DFT results

r²SCAN gives Zr4Ge3Si4P (Amm2) a bulk modulus of 124 GPa.